DFT results

SiCl4/h-BN (freestanding monolayer) (adsorbed without dissociation, 0.74/nm²) was studied in r2SCAN+rVV10, where its surface preparation energy (distortion to the adsorption geometry) equals 0.00 eV, its energy cost of distorting the adsorbate from its free geometry to its adsorbed geometry equals 0.00 eV, its interaction energy (E_int) of the distorted fragments, adsorbate and surface equals -0.36 eV, its non-local dispersion part of the adsorption energy equals -0.25 eV, its change in zero-point vibrational energy on adsorption equals 0.01 eV and its highest harmonic wavenumber of the adsorbate equals 615 cm-1.
Within r2SCAN+rVV10//rev-vdW-DF2, the surface step SiHOC(CH3)(CHC(CH3)(O))* → SiOC(CH3)(CHC(CH3)(O))* + H* on the Si-terminated NiSi2(111) surface (remark: not checked against measurements) is found to have a reaction energy E_rxn, non-interacting separate adsorbates of 0.19 eV.
The reaction Ru(EtCp)2 → C14H17Ru* + H* (by C-H scission; Ru(EtCp)2 = bis(ethylcyclopentadienyl)ruthenium) at a full inhibitor layer of N,N-dimethylaniline (bound by PhNMe2 → C8H10N* + ½ H2; 1.9 per nm²), less one molecule per cell, on bare ruthenium(0001) (supercell area of 1.57 nm²) was studied in rev-vdW-DF2//r2SCAN+rVV10 (remark: not checked against measurements), where its reaction energy from the separated reactants to the adsorbed products equals -1.58 eV.
Within r2SCAN+rVV10, titanium-doped Hf0.5Zr0.5O2 in the polar Pca2_1 phase, Ti on 25% of cation sites (mechanically free, single Hf12Zr12Ti8O64 SQS, monodomain, long axis as 1, polarization as 3, sign of P taken from the fluorite reference) (remark: not checked against measurements) is found to have an e33 of -2.65 C/m², an e31 of -5.00 C/m², an e32 of -3.22 C/m², an e15 of -1.02 C/m² and an e24 of 0.71 C/m².
Within ωB97X-D3(BJ), gaseous GaH2(OtBu) (name: (tert-butoxo)dihydridogallium) is found to have a charge on the Ga atom from Hirshfeld population analysis (HPA) of 0.47 e, a partial charge (Hirshfeld) per terminal H on the central Ga of -0.12 e and a t-butoxide ligand charge (Hirshfeld) of -0.23 e.
The etch step *ZrF4 + HCl(g) → *ZrF4-Cl + H (on 1 O) (HCl splitting its H-Cl bond) on fluorinated monoclinic ZrO2(-111), with 18.0 F per nm² (at a site with one Zr that starts bonded to O at 1.97, O at 1.99, O at 2.24, F at 2.02, F at 2.07, F at 2.16 and F at 2.36 Å, 1.33 nm² cell) was studied in r2SCAN+rVV10 (remark: not checked against measurements; a lower path may exist; the saddle may be that of another motion; the surface is metastable, as it has a lower form), where its intrinsic activation barrier (referenced to the adsorbed reactants) equals 1.43 eV, its TS energy relative to isolated reactants equals 1.03 eV and its E_a,overall (largest value of later-state energy minus earlier-state energy) equals 1.43 eV.
Within RPBE//rev-vdW-DF2, Al(CH3CH(CH2)CH3)_ads + H_ads → Al_ads + CH3CH(CH3)CH3_ads on a CoAl(110) slab with a mixed Al/Co top layer (remark: this method puts whole depositions too far uphill) is found to have a reaction energy E_rxn, non-interacting separate adsorbates of 0.95 eV.
Within RPBE//rev-vdW-DF2, the reaction RuCl4* + H* → RuCl3* + HCl* on Ru/Si-terminated CsCl-type RuSi(110) (remark: this method puts whole depositions too far uphill) is found to have a reaction energy E_rxn, non-interacting separate adsorbates of 0.30 eV.
gaseous Sn(nBu)Cl2 (name: butyldichlorotin) was studied in ωB97M-V without VV10//ωB97X-D3(BJ), where its μ_tot equals 3.55 D.
An O atom (bonded to 3 Ga; to 2 Ga and 1 Zn without the defect; 3.54 Å from the defect) at interstitial H (charge +1; as a hydroxyl; nearest metals Ga at 2.3 Å, Ga at 2.4 Å, Ga at 2.5 Å, Ga at 2.5 Å and Ga at 3.1 Å) in Ga-Zn-O in the amorphous phase (Ga:Zn at. ratio 5:1) was studied in LAK on r2SCAN geometries (remark: such values missed their lab check; a learned potential made the glass), where its oxygen-17 quadrupolar coupling C_Q equals 4.43 MHz.
The reaction C3H8(g) → CH(CH3)2* + H* (dissociative adsorption; CH(CH3)2 goes to the Ga atom and H to the N atom) at two bonded surface atoms (bare Ga and bare N) on clean GaN (10-10) (surface supercell of 1.32 nm²) was studied in r2SCAN+rVV10 (remark: this method missed its lab check on barriers), where its transition-state energy relative to the adsorbed state equals 1.18 eV, its E_TS relative to separated reactants equals 0.64 eV, its reverse activation energy equals 2.40 eV and its overall kinetic barrier (largest cumulative energy climb between any state and a later one) equals 1.18 eV.
The Li interstitial (Li(i)) in germanium (dopant-favourable growth limit, μ_Li − μ_Li(elemental) = -0.6 eV) was studied in r2SCAN with HSE06 band edges + a hydrogenic model with r2SCAN's band mass (remark: an unsure finite-size correction; a lower state may be missing; not checked against measurements), where its E_form at the VBM (q = 0) equals 1.01 eV.
conversion of surface-bound cyclo[C(CH2)CCHCHCH] to cyclo[C(CH)CCHCHCH] by O adatoms, with OH* as co-product, on Pt(111) was studied in optB88-vdW//rev-vdW-DF2 (remark: the same calculation in rev-vdW-DF2 missed its lab check), where its activation energy relative to the separately adsorbed reactants equals 1.66 eV.
Within B2GP-PLYP-D3(BJ)//ωB97X-D3(BJ), electron-impact dissociative attachment of CHI3 gas forming CI3 and H⁻ (remark: not checked against measurements) is found to have a 0 K thermochemical threshold energy of 3.29 eV.
the aqueous cleavage of the Ge-Ge bond of GeH2(GeH3)-GeH3 (a cluster model of germanium) by water (helped by ethylenediamine) (explicit solvation by 3 extra waters, 1 molar etchant, direct channel, not via an adduct) was studied in ωB97M-V/SMD//B3LYP-D4 (remark: this method missed its lab check), where its relative electronic energy of the pre-reactive complex (separated reactants set to zero) equals -28.7 kJ mol⁻¹, its relative electronic energy of the bond-cleaved intermediate with a new group on the central atom (separated reactants as zero) equals 48.6 kJ mol⁻¹, its electronic energy of the hydrogen-transfer transition state (TS2) referenced to the infinitely separated reactants equals 88.2 kJ mol⁻¹ and its relative electronic energy of the product complex (separated reactants set to zero) equals -3.5 kJ mol⁻¹.
Within r2SCAN+rVV10//rev-vdW-DF2, SiCl3N(CH3)2 adsorbed on Si-terminated tetragonal WSi2(112) (remark: the same calculation in rev-vdW-DF2 missed its lab check) is found to have an adsorption energy (negative values indicate binding) of -1.08 eV and a formation energy relative to CH4(g), NH3(g), SiH4(g), HCl(g) and H2(g) of -2.08 eV.
The reaction Si-H + HF → Si-F + H2 of one molecule with one Si-H bond in hydrogenated a-Si containing 10 atomic percent hydrogen (represented by H12Si108) (cleaving one typical 1.5 Å bond, attacked Si center with r_Si–H = 1.50 Å and r_Si–Si = 2.30/2.30/2.36 Å, leaving H coordinated by 1 Si) was studied in r2SCAN on r2SCAN+rVV10 geometries (remark: barely checked against measurements; a learned potential made the glass; some cells of the glass have a lower form; probably about 0.2 eV too low, to judge by coupled cluster on molecules), where its TS energy (relative to the isolated molecule and bare glass) equals 1.34 eV.
the breakup of surface-bound CH3CH2CHC into surface-bound CH3CHCHC and H fragments on (021)-oriented, Si-terminated C49 TiSi2 (crystal axes chosen so that a < c < b) was studied in r2SCAN+rVV10//rev-vdW-DF2 (remark: not checked against measurements), where its reaction energy E_rxn, non-interacting separate adsorbates equals -0.23 eV.
Within r2SCAN+rVV10, a 5-atom Sb cluster on bare α-Al2O3(0001) (lowest heaped or upright form) is found to have a shortest intracluster Sb–Sb distance of 2.81 angstrom, a shortest bond length to surface O of 2.16 angstrom, a total Bader charge of the cluster of 0.05 e, a cluster-projected net spin moment, Hirshfeld scheme of 0.9 Bohr magnetons and an adhesion energy relative to the free cluster frozen in its supported geometry (positive = bound) of 2.34 eV.
Within rev-vdW-DF2, the reaction SiHF2* → SiHF* + F* on Si-terminated TaSi2(10-12) (remark: the surface itself rearranges) is found to have a d(F–Si) at the transition state for the bond being cleaved of 2.10 angstrom, a TS imaginary mode frequency with a frozen slab (absolute value) of 132 cm-1, a net Bader charge on the adsorbate in the activated complex of -1.02 e and a zero-point energy correction to the forward activation energy of -0.03 eV.
Ta(NtBu)(NEt2)3 adsorbed on bare W(110) (adsorbed without dissociation, 0.67/nm²) was studied in r2SCAN+rVV10 (remark: this method missed its lab check), where its E_ads (negative for stable adsorption) equals -3.19 eV.
Within B3LYP-D4/C-PCM with no outer waters, the aqueous [Ni(C4H4O5)(H2O)5] complex (octahedral, triplet, ligand bound by 1 carboxyl O, protonated at alcohol O; ligand, in any protonation state: L-malate) is found to have a harmonic frequency of the highest-energy normal mode of 3828 cm-1.
Within RPBE, 6-atom Au cluster on the Cu(111) surface (lowest-energy geometry found, no chemical reaction with the support) (remark: the same calculation in r2SCAN+rVV10 missed its lab check; a larger cell may hold a lower, longer shape) is found to have a binding energy per atom relative to isolated adatoms (positive = bound) of 0.03 eV, an energy required to detach a single atom from the cluster onto the bare surface as an isolated adatom of 0.13 eV, a ΔE per atom relative to bulk metal of -0.02 eV, a cluster binding energy per atom with respect to atoms in vacuum (> 0 if bound) of 2.48 eV, a reaction energy for dissociation into adsorbed fragments of 4 and 2 atoms of 0.18 eV and a reaction energy for dissociation into adsorbed fragments of 3 and 3 atoms of -0.02 eV.
Within optB88-vdW//rev-vdW-DF2, *SiClF3 → *SiF3 + *Cl on Mo5Si3(110) (Si-terminated) (remark: not checked against measurements) is found to have a reaction energy E_rxn, non-interacting separate adsorbates of -1.35 eV.
Within DFT-r2SCAN, the H interstitial (H(i)) in silicon (charge +1, D3d symmetry, local vibrational mode: the only one, an asymmetric Si-H-Si stretch) (remark: rough, as the stretch pulls hard on its neighbours) is found to have a deuterium isotopic shift Δν in the harmonic approximation (D substituted for the defect H) of -611.1 cm-1 and a H/D wavenumber ratio in the harmonic approximation on deuteration of the defect of 1.406.
An In atom (with a share of the trapped electrons; neighbours O at 2.15, 2.15, 2.22 and 2.28 Å; nearest metal Ga at 2.67 Å; 2.69 Å from the defect) at interstitial H (charge -1; as a hydroxyl; nearest metals Ga at 2.4 Å, In at 2.4 Å, In at 2.7 Å, Ga at 2.9 Å and In at 2.9 Å) in In-Ga-Zn oxide (amorphous, 5:1:3 metal atomic ratio) was studied in LAK ΔSCF on r2SCAN geometries (remark: not checked against measurements; a learned potential made the glass; the structure isn't a minimum in HSE06; metals trap two of the electrons, and in HSE06 such forms are almost never as stable as charge +1; includes a lasting rearrangement of the glass; without the cell's charged background, about 0.2 eV higher per unit of positive charge), where its XPS chemical shift ΔE_b of the In 3d level relative to its mean in the defect-free film equals 0.07 eV.
a shorted capacitor of polar (Pca21) Hf0.5Zr0.5O2 (001) between Al(110) electrodes (8 cation planes thick, ordered alloy, fcc Al strained to fit the film, abrupt single-domain model, polarization counted from cubic fluorite) was studied in LDA on r2SCAN+rVV10 geometries (remark: the same calculation in HSE06 missed its lab check; the electrode is strained by up to 6.9%; an electrode reconstructed), where its electron barrier height for polarization directed away from the interface equals 0.77 eV, its n-type SBH (polarization into the interface) equals 1.08 eV, its hole injection barrier at the electrode from which the polarization points away equals 3.23 eV and its p-type SBH (polarization into the interface) equals 2.92 eV.
Within ωB97M-V//ωB97X-D3(BJ), the gas-phase dissociation CoH⁻ → Co + H⁻ (remark: not checked against measurements; a ground state's spin is unsure) is found to have a ΔE of dissociation at 0 K of 2.57 eV.
Within PBE0-D3(BJ) on r2SCAN+rVV10 geometries, the reaction Si-N + H2 → Si-H + H-N of one molecule with one Si-N bond in glassy Si2N2O (one site selected for a low-lying transition state and product, d(Si–N) = 1.88 Å, ∠Si–N–Si = 89° and 156° involving this bond, attacked Si with 4 N neighbors, leaving N with 3 Si) (remark: barely checked against measurements; a learned potential made the glass; probably about 0.2 eV too low, to judge by coupled cluster on molecules) is found to have a TS energy (relative to the isolated molecule and bare glass) of 0.97 eV and a barrier height from the molecule's lowest-energy configuration adjacent to the bond of 0.54 eV.
A Cl atom (bonded to 3 Mo of the surface) of reacted BCl3 (split into BCl2 (on Mo and O) and Cl (on Mo)) on Mo(110) surface with a 1/2 ML (2×1) oxygen overlayer in threefold sites (surface coverage 0.89 nm⁻²) was studied in r2SCAN+rVV10 (remark: other products may be lower), where its shortest Cl(adsorbate)–Mo(surface) bond length equals 2.48 angstrom, its longest Cl–Mo bond length to the surface equals 2.66 angstrom and its Δz above the uppermost heavy atom of the adsorbate-free surface equals 0.8 angstrom.
the aqueous cleavage of the Si-O bond of Si((CH2)3NH2)(OH)2-OSiH3 (a cluster model of a low-k film or a silane's monolayer) by HF (explicit solvation by 3 further H2O, 1 mol dm⁻³ etchant, by an associative mechanism) was studied in r2SCAN-D4/SMD//B3LYP-D4 (remark: this method missed its lab check), where its ΔG‡ at 25 °C (maximum rise in G from the reactants or any prior minimum) equals 54.5 kJ mol⁻¹ and its log10 of the per-bond transition state theory rate in s⁻¹ at 25 °C in 1 M etchant equals 3.3.
Within DD-r2SCAN, Pt on Hf's site in HfZrO4 (space group Pc) (net spin 0 μB at charge 0 and 1 μB at charge -1) (remark: the host also self-traps holes; such barriers missed their lab check, and real ones can be far lower) is found to have an E_b,p (classical, CC diagram, q = -1 before capture) of 0.88 eV and a hole capture barrier from Marcus theory (initial charge state -1) of 0.27 eV.